DFT results

| compound | symmetry | system | functional | remark | result |
|---|---|---|---|---|---|
| hydroxylated bixbyite Y2O3(111), with 3.1 bridging OH per nm² | - | reaction O-H* + HfCl4 → O-HfCl3* + HCl (first ligand exchange), 1.94 nm² cell | RPBE//r2SCAN+rVV10 | not checked against measurements; other bonds change too | reaction energy ΔE, separated reactants → separated products -0.40 eV; reaction energy from separated reactants to adsorbed products, before desorption -0.42 eV; product desorption energy 0.01 eV |
| gas-phase reaction Ge(dmamp)2 → Ge(dmamp) + dmamp | - | dmamp: 1-dimethylamino-2-methyl-2-propoxo | ωB97M(2)//PBE0-D3(BJ) | not checked against measurements | bond dissociation enthalpy at 298 K 411.4 kJ/mol |
| clean, 2×1-reconstructed (001) face of silicon | - | band of the Ge-H stretch of GeH bonded to three Si (one mode per cell) at the reacting site after the step SiH2Cl2(g) → SiHCl2* + H* (at neighbouring atoms of two dimers in one row (bare Ge and bare Ge)), supercell cross-section 2.4 nm² | r2SCAN+rVV10 | the product may have lower forms | average interatomic distance in the bonds that stretch 1.540 Å; bond-parallel Cartesian force constant k<sub>∥</sub> between the two bonded atoms 15.1 eV/Å² |
| 4-layer stack of H-MoTe2 in AbA CaC AbA BcB stacking | - | anion positions in capital letters, lowest atomic plane first | rev-vdW-DF2 | not checked against measurements | vdW gap d<sub>vdW</sub> between layers 1 and 2 from the bottom (atomic plane to atomic plane) 3.445 Å; vdW gap d<sub>vdW</sub> between layers 2 and 3 from the bottom (atomic plane to atomic plane) 3.445 Å; vdW gap d<sub>vdW</sub> between layers 3 and 4 from the bottom (atomic plane to atomic plane) 3.441 Å |
| SiC | P6<sub>3</sub>mc | decohesion at a (0001) layer of interstitial hydrogen atoms, 4H polytype, 12.2 H per nm² or 1 per primitive cell of the plane, neutral cell, cut between atomic planes 1.89 Å apart, with Si outermost on one side and C on the other, with H on the relaxed surface after cleaving | DFT-r2SCAN | may depend on the slab's thickness; may be a surface state | depth of the highest filled level below the vacuum level (of the face with H, on the side cut with C outermost) 2.57 eV |
| gas-phase dissociative ionization e⁻ + InMe(SMe) → InMe⁺ + SMe + 2 e⁻ | - | - | B2GP-PLYP-D3(BJ)//ωB97X-D3(BJ) | not checked against measurements | thermodynamic energy threshold E<sub>thr</sub> at 0 K 8.87 eV |
| reaction of MoBr<sub>4</sub> with SiH<sub>4</sub> to form Mo(SiH<sub>3</sub>)Br<sub>3</sub> and HBr in the gas phase | - | - | transition-state theory with Eckart tunneling on ωB97M-V//ωB97X-D3(BJ) | not checked against measurements | base-10 logarithm of the limiting high-pressure rate constant k<sub>∞</sub> in cm³ molecule⁻¹ s⁻¹ at 100 °C -31.0; base-10 logarithm of the limiting high-pressure rate constant k<sub>∞</sub> in cm³ molecule⁻¹ s⁻¹ at 200 °C -27.0; base-10 logarithm of the limiting high-pressure rate constant k<sub>∞</sub> in cm³ molecule⁻¹ s⁻¹ at 300 °C -24.4; base-10 logarithm of the limiting high-pressure rate constant k<sub>∞</sub> in cm³ molecule⁻¹ s⁻¹ at 400 °C -22.4 |
| β-Si3N4(0001) with 6.0 NH2 and 6.0 NH per nm², after adsorbing 1.3 HF per nm² | - | reaction HF(g) → HF(surface, split or whole), 1.50 nm² cell | RPBE//r2SCAN+rVV10 | not checked against measurements | coverage-averaged reaction energy, 0 → this coverage -0.86 eV; ΔE<sub>r</sub> averaged over the coverage interval starting at 0.7 nm⁻² and ending at this coverage -1.08 eV |
| decomposition of SiH<sub>3</sub>SiH* to SiH<sub>3</sub>* + SiH* on the Si-terminated (10-11) facet of hexagonal-phase MoSi<sub>2</sub> | - | - | rev-vdW-DF2 | an earlier saddle may be higher | transition-state Si–Si bond length for the bond being broken 3.05 Å; magnitude of the TS imaginary frequency with the slab atoms held fixed 79 1/cm; q<sub>Bader</sub>(ads) at the TS 0.00 e; ZPE(TS) − ZPE(reactant state) 0.01 eV |
| short-circuited W(110)/Pca2_1-Hf<sub>0.5</sub>Zr<sub>0.5</sub>O<sub>2</sub>(001)/W(110) heterostructure | - | single-domain ordered alloy 8 cation planes thick, atomically sharp interfaces, body-centered cubic tungsten strained to the film, top contact with lanthanum replacing every outermost cation and 1/2 oxygen removed per replaced cation, polarization measured from cubic fluorite and directed toward that contact | PBEsol on r2SCAN+rVV10 geometries | not checked against measurements | out-of-plane electric field E<sub>film</sub> (negative if opposed to the polarization P) 0.5 MV/cm |
| NH2 adsorbed on Al-terminated γ-TiAl(110) | - | - | rev-vdW-DF2 | this method missed its lab check | energy of formation from NH<sub>3</sub>(g) and H<sub>2</sub>(g) -1.01 eV |
| cleavage of the SiBr<sub>3</sub>–H bond in gas-phase SiHBr<sub>3</sub> | - | - | CCSD(T)//ωB97X-D3(BJ) | not checked against measurements | energy required to break the bond at T = 0 K 3.77 eV |
| CH<sub>3</sub>C(O)CHCCH(ads) → CH<sub>3</sub>CCHCCH(ads) + O(ads) on IrAl(110) with mixed Al/Ir termination | - | - | RPBE//rev-vdW-DF2 | - | E<sub>TS</sub> − E<sub>IS</sub>, with the adsorbed reactant as initial state 1.33 eV |
| the aqueous equilibrium [Cr(H2O)6]³⁺ + C2H4O7P2⁴⁻ ⇌ [Cr(C2H4O7P2)(H2O)4]⁻ + 2 H2O | - | ligand, in any protonation state: 1-hydroxyethane-1,1-diphosphonate | ωB97M-V/SMD//B3LYP-D4 with 12 explicit outer waters | this method missed its lab check; the method's mean absolute error on like measurements is 1.8 log units | common logarithm of the equilibrium binding constant at 25 °C 20.3; standard Gibbs energy of reaction (Δ<sub>r</sub>G°) at 25 °C -116.1 kJ/mol |
| monoclinic HfO<sub>2</sub> | - | vacancy-assisted diffusion of substitutional Zr on Hf sites, path: the lowest for long-range travel along one line, charge -4 | DFT-r2SCAN | a rival form or path lies close; not checked against measurements | lowest eigenvalue of the saddle-point elastic dipole tensor relative to the orientation-averaged ground state (positive for lattice expansion) -17.5 eV; middle eigenvalue of ΔP = P<sub>saddle</sub> − ⟨P<sub>ground</sub> state⟩, with ⟨ ⟩ the average over orientations (positive for lattice expansion) 0.9 eV; ΔP<sub>max</sub>, largest principal elastic dipole of the transition state after subtracting the orientation-averaged ground-state dipole (positive for dilatation of the crystal) 5.4 eV |
| amorphous 3:1:2 indium-gallium-zinc oxide | - | O atom (bonded to 2 In and 2 Zn; 3.16 Å from the defect) at an O vacancy (charge 0; the missing O was bonded to 3 In and 1 Zn; nearest metals Zn at 1.5 Å, In at 2.0 Å, In at 2.4 Å, In at 2.7 Å and In at 3.4 Å) | DFT-r2SCAN | such values missed their lab check; a learned potential made the glass; includes a lasting rearrangement of the glass | ¹⁷O NMR quadrupolar coupling parameter C_Q 1.12 MHz; EFG asymmetry parameter η 0.27 |
| amorphous Al<sub>2</sub>O<sub>3</sub> surface bearing 7.2 OH groups per nm² | - | reaction O-H* + HfCl4 → O-HfCl3* + HCl, 1.11 nm² supercell, gas pressure 10 Pa | transition-state theory on r2SCAN+rVV10 | this method missed its lab check on sticking probabilities; includes a surface proton's move; one patch of a glass that a learned potential made; other bonds change too; the saddle may be that of another motion; the slab has a lower form | log10(net TOF / s⁻¹) at 150 °C, without competing reactions 3.6; log10(net TOF / s⁻¹) at 250 °C, without competing reactions 4.1; log10(net TOF / s⁻¹) at 350 °C, without competing reactions 4.1; log10(net TOF / s⁻¹) at 450 °C, without competing reactions 4.0 |
| Al | Fm-3m | coherent twin boundary with (111) as the twin plane, biaxially compressed by 2% in the plane | RPBE on r2SCAN geometries | not checked against measurements | fault energy per unit area 48.2 mJ/m² |
| perovskite-type SrHfO<sub>3</sub> with 2 Ga on the Hf sublattice and 1 vacancy on the O sublattice per 8 formula units | - | lowest arrangement found, stress-free, space group Amm2, pseudocubic axes a ≤ b ≤ c, single domain at 0 K and fixed strain | DFT (LDA) | the same calculation in r2SCAN+rVV10 missed its lab check; its symmetry isn't settled | smallest eigenvalue of the static dielectric tensor 20.9; principal static dielectric constant ε<sub>2</sub> (ε<sub>1</sub> ≤ ε<sub>2</sub> ≤ ε<sub>3</sub>) 28.5; lower bound on the highest principal static permittivity 33 |
| vacuum-separated Hf<sub>0.5</sub>Zr<sub>0.5</sub>O<sub>2</sub> (112) slab containing 8 cation planes and constructed from the tetragonal structure (space group P42/nmc) | - | indexing cell: 3.6 × 3.6 × 5.2 Å, cation order: alternating Hf/Zr planes, surface cell: 2×1, adsorbates: none | r2SCAN+rVV10 | not checked against measurements; it may have no barrier to the lower form; only metastable | average bond length in cation layer 1 from the surface (averaged over both surfaces) 2.086 Å; average bond length in cation layer 2 from the surface (averaged over both surfaces) 2.117 Å; average bond length in cation layer 3 from the surface (averaged over both surfaces) 2.167 Å; average bond length in cation layer 4 from the surface (averaged over both surfaces) 2.144 Å |
| an O vacancy near the interface of amorphous HfO2 on monolayer MoS2 | - | 5.2 Å into the amorphous HfO2 from interface 1, at a site bonded to 4 Hf | HSE06+D3(BJ) | one site in one model; a nearby site is lower; a lower state of another sort isn't counted; not converged with the cell's size; a lower structure may be missing; this method missed its lab check | Hubbard U of the defect level, U_eff, with q = +1 as the middle charge state -0.54 eV |
| adlayer of dmbd on Ru(10-11) | - | 0.93 nm² cell, dmbd: 2,3-dimethylbutadiene | optB88-vdW//rev-vdW-DF2 | not checked against measurements | adsorption energy per adsorbate averaged over the adlayer, 1.1 per square nanometre, negative if bound -2.61 eV; adsorption energy per adsorbate averaged over the adlayer, 2.2 per square nanometre, negative if bound -2.44 eV; adsorption energy per adsorbate averaged over the adlayer, 3.2 per square nanometre, negative if bound -1.84 eV |
| pristine TiN(100) | - | reaction RuCp2 → C10H9Ru* + H* (by C-H scission, on the surface's metal atoms; RuCp2 = bis(cyclopentadienyl)ruthenium) at a full inhibitor layer of bis(dimethylamino)dimethylsilane (bound by SiMe2(NMe2)2 → SiC4H12N* + C2H6N*; 1.1 per nm²), simulation cell cross-section 1.78 nm² | optB88-vdW//r2SCAN+rVV10 | not checked against measurements | E<sub>TS</sub> relative to the separated reactants 1.16 eV; change in transition-state energy due to the inhibitor (inhibited − uninhibited, most favorable site on each) 0.49 eV; E(adsorbed products) − E(separated reactants) 0.24 eV |
| amorphous SiO<sub>2</sub> with a surface F coverage of 4.1 nm⁻² | - | etch step (*O)2SiF2 + CH3F(g) → (*O)SiF3 + *OCH3 (CH3F breaking the Si-O back bond), Si site with initial bond lengths Si-F 1.56, 1.58 Å and Si-O 1.60, 1.61 Å, breaking the 1.61 Å bond, 1.45 nm² cell | HSE06-D3(BJ)//r2SCAN+rVV10 with a CCSD(T) cluster correction | not checked against measurements; one patch of a glass that a learned potential made; one site of one small amorphous model; the surface is metastable, as it has a lower form | adsorption energy E<sub>ads</sub> before reaction (negative = exothermic) -0.29 eV; energy of reaction (infinitely separated reactants to product) -0.30 eV |
| gas-phase reaction RuCp(allyl)(CO) → RuCp(allyl) + CO | - | - | a collision-limit estimate on PBE0-D3(BJ) | not checked against measurements | upper bound on log10(k∞/s⁻¹) at 200 °C -6.0; upper bound on log10(k∞/s⁻¹) at 300 °C -1.8; upper bound on log10(k∞/s⁻¹) at 400 °C 1.2 |
| Si substituting for Al at the coincidence interface of RuAl(110) with Si-terminated 3C-SiC(111) | - | one solute atom per 1.64 nm², matched at 13:20 surface cells, rotated by 16.1°, SiC strained by 0.8% and -1.3% | DFT-r2SCAN | not checked against measurements; an idealized interface, with no sites tried inside the SiC; the host has moments that may be an artifact; includes a transfer of charge that parted faces wouldn't have | E<sub>seg</sub>^surf for solute left on SiC after separation (reference: substitutional site in bulk RuAl, negative if bound) 2.34 eV |
| SiCl<sub>2</sub>* → SiCl* + Cl* on the Si-terminated CoSi<sub>2</sub>(111) surface | - | - | r2SCAN+rVV10//rev-vdW-DF2 | not checked against measurements | reaction energy for separately adsorbed reactants and products -0.22 eV |
| the gas-phase reaction MoBr4 + H2 → MoHBr3 + HBr | - | - | ωB97M-V//PBE0-D3(BJ) | not checked against measurements | enthalpy change of the reaction at 298 K 98.9 kJ/mol; reaction Gibbs energy, Δ<sub>r</sub>G, at T = 298 K and p = 1 bar 86 kJ/mol; reaction Gibbs energy, Δ<sub>r</sub>G, at T = 500 K and p = 1 bar 75 kJ/mol; reaction Gibbs energy, Δ<sub>r</sub>G, at T = 700 K and p = 1 bar 65 kJ/mol |
| non-defect O atom near the interface of a-InGaZnO<sub>4</sub> with an a-HfO<sub>2</sub> overlayer | - | 6.4 Å into the amorphous InGaZnO4 from interface 1, total charge +1, reaction: O-H → H on another O, sought towards the channel's middle | DFT-HSE06 | one path at one site in one model; not checked against measurements | E<sub>TS</sub> − E<sub>IS</sub> 0.03 eV; reverse reaction barrier 0.35 eV; E<sub>FS</sub> − E<sub>IS</sub> -0.32 eV |
| ZnInGaO<sub>4</sub> | R3m | In vacancy, ordered cell, q = -3, no phonon-electron scattering, n<sub>def</sub> = 1e20 cm⁻³, isotropic average | PBEsol (partly with r2SCAN force constants) + T-matrix and Boltzmann transport | the same calculation in r2SCAN missed its lab check on dopants that give free carriers; the defect's scattering is probably a little low; the real, disordered material conducts heat much less well; a lower structure may have been missed; this charge state may not be the stable one | phonon thermal conductivity k<sub>ph</sub> at 300 K for a Casimir length of 20 nm 4.25 W/m-K; phonon thermal conductivity k<sub>ph</sub> at 300 K for a Casimir length of 100 nm 6.70 W/m-K; phonon thermal conductivity k<sub>ph</sub> at 300 K for a Casimir length of 1000 nm 10.7 W/m-K |
| gas-phase dissociative ionization e⁻ + AsHMe2 → AsHMe⁺ + CH3 + 2 e⁻ | - | - | PBE0-D3(BJ)//ωB97X-D3(BJ) | not checked against measurements | thermodynamic energy threshold E<sub>thr</sub> at 0 K 11.21 eV |
| the reaction CH2C(O)CHCCH* → CH2CCHCCH* + O* on Mo(110) | - | - | optB88-vdW//rev-vdW-DF2 | the same calculation in rev-vdW-DF2 missed its lab check | E<sub>TS</sub> − E<sub>IS</sub>, with the adsorbed reactant as initial state 0.82 eV |